Simulation summary

Compound  Symmetry  System  Theory  Remark  Result
hcp Ru (112̄3)[11̄00] symmetric tilt grain boundary containing Cl  -  solute on the Ru site 1.4 Å away from the interface plane, boundary area of 0.83 nm² per solute atom  r²SCAN  this method missed its lab check  segregation energy from a substitutional site in bulk Ru (negative if bound) -1.18 eV
amorphous In-Ga-Zn oxide (In:Ga:Zn = 5:1:3)  -  O atom (neighbours Ga at 1.88 Å (which has 4 O), Zn at 2.06 Å (4 O), Zn at 2.12 Å (5 O), In at 2.25 Å (6 O)), defect-free, quenched sample 6, 1 eV broadening, energy scale calibrated to ZnO's measured peak  r²SCAN with half a core hole  not checked against measurements; a learned potential made the glass  peak cross-section of the O K-edge absorption (1st of 3 peaks) 1.13 Mb; peak cross-section of the O K-edge absorption (2nd of 3 peaks) 1.07 Mb; peak cross-section of the O K-edge absorption (3rd of 3 peaks) 1.04 Mb
hexagonal lanthanum oxide  P3̄m1, No. 164  Cu incorporated on the La sublattice, charge +1, spin 1/2, about C1 symmetry, nucleus: La with 7 O at 2.34 to 2.82 Å, 2.73 Å from the atom with the most spin  HSE  a lower, rearranged state exists  net spin on the atom (in its Voronoi cell) -0.005 electrons; net p spin on the atom (in its PAW sphere) -0.001 electrons; net d spin on the atom (in its PAW sphere) -0.002 electrons; net f spin on the atom (in its PAW sphere) -0.001 electrons
a-In-Ga-O (cation ratio In:Ga = 1:2)  -  Ga atom (bonded to 4 O; 3.96 Å from the defect) at interstitial H (charge +1; as a hydroxyl; nearest metals Ga at 2.4 Å, In at 2.6 Å, In at 2.7 Å, In at 3.0 Å and Ga at 3.1 Å)  LAK on r²SCAN geometries  such values missed their lab check; a learned potential made the glass  quadrupole coupling C_Q of ⁷¹Ga 10.8 MHz
oxygen interstitial (O_i) in the vicinity of the monolayer MoS₂/a-SiO₂ interface  -  0.1 Å into the monolayer MoS2 from interface 1, bonded to 1 S at charge 0, bonded to 1 S at charge -2  r²SCAN+rVV10  one site in one model; shallow levels aren't counted  stable charge across the gap of monolayer MoS2 0.00 e
low-cristobalite SiO₂ (101) facet terminated by single silanols at 4.9/nm²  -  surface O atom (bonded to Si, and to Sb of the adsorbate; 0.3 Å below the adsorbate-free surface's top heavy atom) beside the adsorbed product of the step O-Sb(OEt)2* + H → O-Sb(OEt)* + EtOH (earlier: Sb(OEt)3 binds at O-H and loses OEt as EtOH), at a coverage of 0.61/nm²  r²SCAN ΔSCF on r²SCAN+rVV10 geometries  its lab check passed, but had no case like this; the product may have lower forms  initial-state part of the O 1s shift (relative to the substrate's own line) -0.37 eV
bare (0001) β-Si₃N₄  -  N atom (bonded to 2 C and Ta) of intact adsorbed Ta(NtBu)(NEt2)3, at a coverage of 0.67/nm²  r²SCAN ΔSCF on r²SCAN+rVV10 geometries  its lab check passed, but had no case like this; the surface is metastable, as it has a lower form  core-level N 1s binding energy (from the vacuum level of the adsorbate-free surface, calibrated to one measured line) 404.18 eV; core-level N 1s binding-energy shift (relative to the substrate's own line) 1.54 eV; initial-state part of the N 1s shift (relative to the substrate's own line) 1.65 eV; final-state (screening) part of the N 1s shift (relative to the substrate's own line) -0.11 eV
organosilicate glass (SiCOH) with CH3/Si = 1 (Si₂₂C₂₂O₃₃H₆₆ model)  -  one NO molecule, at the minimum-energy site of one simulation cell, centre 2.36 Å from the closest atom of the guest-free glass, closest contact O···H = 2.67 Å  PBE0-D3(BJ) on r²SCAN+rVV10 geometries  not checked against measurements; the glass is a bond-switching model; the search can miss sites where the gas takes an electron or reacts  solution energy (from the free gas, negative if bound) -0.23 eV